DFT results

| crystal | system | method | remark | result |
|---|---|---|---|---|
| Si0.5Ge0.5(100) (2×1), H-capped on every dimer atom, with 3.3 nm⁻² of extra O added | recoil ejection of SiHO from the surface, kick along the outward normal to the group SiHO as a whole with ligands that it shared with its neighbours, which has 1 Si-Ge, 1 Si-O and 1 O-Si bonds to the surface and whose Si lies 1.36 Å below the highest atom, 1.22 nm² cell at 0 K | RPBE on r²SCAN geometries | not checked against measurements | frozen-atom removal energy (to take neutral SiHO far away with every atom frozen) 8.08 eV |
| rearranged form of bare β-Ga2O3(010), then modified (O replaced by 2 Cl: 2.9 per nm²) | recoil ejection of Cl from the surface, kick along the outward normal to the Cl atom, which has 1 Cl-Ga bond to the surface and is outermost, 1.37 nm² cell at 0 K | RPBE on r²SCAN geometries | not checked against measurements | frozen-atom removal energy (to take neutral Cl far away with every atom frozen) 3.72 eV |
| (111) face of silicon with every top atom singly terminated by hydrogen and a subsequent HCl loading of 2.6 nm⁻² | recoil ejection of Si from the surface, kick along the outward normal to the Si atom and not to its ligands, which has 1 Si-Si and 3 Si-Cl bonds to the surface or its ligands and lies 0.82 Å below the highest atom, 1.15 nm² cell at 0 K | HSE06 on r²SCAN geometries | the same calculation in r2SCAN missed its lab check on differences between elements' cohesive energies | frozen-atom removal energy (to take neutral Si far away with every atom frozen) 12.57 eV |
| (001) face of monoclinic HfO2, reconstructed while bare and then modified by replacing O with 2 F at 2.8 per nm² | recoil ejection of HfF2 from the surface, kick along the outward normal to the group HfF2 as a whole with ligands that it shared with its neighbours, which has 4 Hf-O and 2 F-Hf bonds to the surface and whose Hf lies 1.21 Å below the highest atom, 1.06 nm² cell at 0 K | r²SCAN+rVV10 on r²SCAN geometries | not checked against measurements; may be of another electronic state than r2SCAN's | frozen-atom removal energy (to take neutral HfF2 far away with every atom frozen) 18.21 eV |
| reconstructed a-InGaZnO4 surface with OH, where Cl has displaced OH at 3.4 per square nanometre | recoil ejection of Zn from the surface, kick along the outward normal to the Zn atom, which has 3 Zn-O and 1 Zn-Cl bonds to the surface and lies 1.79 Å below the highest atom, 1.16 nm² cell at 0 K | RPBE on r²SCAN geometries | not checked against measurements; a learned potential made the glass | frozen-atom removal energy (to take neutral Zn far away with every atom frozen) 5.92 eV |
| fluorinated bixbyite In2O3(111), with 10.1 F per nm² | recoil ejection of O from the surface, kick along the outward normal to the O atom, which has 4 O-In bonds to the surface and lies 2.36 Å below the highest atom, 1.78 nm² cell at 0 K | HSE06 on r²SCAN geometries | not checked against measurements | frozen-atom removal energy (to take neutral O far away with every atom frozen) 6.58 eV |
| Ge(100)-(2×1) with OH- and H-capped dimer ends, the OH ends all on one side of the row | recoil ejection of H from the surface, kick along the outward normal to the H atom, which has 1 H-Ge bond to the surface and lies 0.66 Å below the highest atom, 1.28 nm² cell at 0 K | HSE06 on r²SCAN geometries | the same calculation in r2SCAN missed its lab check on differences between elements' cohesive energies | frozen-atom removal energy (to take neutral H far away with every atom frozen) 3.13 eV |
| Br/Al(110) at a coverage of 17.8 atoms/nm² | recoil ejection of Br from the surface, kick along the outward normal to the Br atom, which has 1 Br-Al bond to the surface and is outermost, 0.90 nm² cell at 0 K | DFT (r2SCAN) | this method missed its lab check on differences between elements' cohesive energies | frozen-atom removal energy (to take neutral Br far away with every atom frozen) 3.88 eV |
| Ru(0001), with a quarter layer of O in hcp hollows (2×2) | recoil ejection of Ru from the surface, kick along the outward normal to the Ru atom, which has 10 Ru-Ru and 1 Ru-O bonds to the surface and lies 1.14 Å below the highest atom, 1.01 nm² cell at 0 K | PBEsol on r²SCAN geometries | the same calculation in r2SCAN missed its lab check on differences between elements' cohesive energies | frozen-atom removal energy (to take neutral Ru far away with every atom frozen) 10.26 eV |
| bare NiAl(110) slab | recoil ejection of Ni from the surface, kick along the outward normal to the Ni atom, which has 4 Ni-Ni and 6 Ni-Al bonds to the surface and lies 0.17 Å below the highest atom, 0.92 nm² cell at 0 K | DFT (r2SCAN) | not checked against measurements | frozen-atom removal energy (to take neutral Ni far away with every atom frozen) 5.96 eV |
| hydroxylated wurtzite ZnO(0001), with 5.6 bridging OH per nm² | recoil ejection of Zn from the surface, kick along the outward normal to the Zn atom, which has 4 Zn-O bonds to the surface and lies 2.37 Å below the highest atom, 1.08 nm² cell at 0 K | DFT (r2SCAN) | not checked against measurements | frozen-atom removal energy (to take neutral Zn far away with every atom frozen) 7.73 eV |
| initially bare β-Si3N4(10-10), then modified (2 N replaced by 3 O: 6.0 per nm²) | recoil ejection of SiO from the surface, kick along the outward normal to the group SiO as a whole with ligands that it shared with its neighbours, which has 3 Si-O and 1 O-Si bonds to the surface and whose Si lies 2.42 Å below the highest atom, 1.32 nm² cell at 0 K | HSE06 on r²SCAN geometries | not checked against measurements | frozen-atom removal energy (to take neutral SiO far away with every atom frozen) 17.57 eV |